First-principles data

CN-grafted germanium (111) with an applied strain of +0.7% was studied in r2SCAN, where its E_vac − E_VBM equals 8.78 eV and its electron affinity equals 8.58 eV. diamond (111) terminated with 2/3 N and 1/3 Cl under +1.5% strain was studied in r2SCAN, where its E_vac − E_VBM equals 6.82 eV and its electron affinity equals 2.54 eV.